Calculated properties

When Na2Mg2AsSb (#99) is calculated with GGA-PBEsol, the elastic Debye temperature is 269.7 K.
We ran GGA-PBEsol on Zr2Ni2Sn (Cmmm) and found that its elastic Debye temperature is 353.3 K.
We ran GGA-PBEsol on Ta2Nb2AsBi3 (#25) and found that its elastic Debye temperature is 259.2 K.
When AuBiOS (#67) is calculated with DFT-LDA, the elastic Debye temperature is 221.6 K.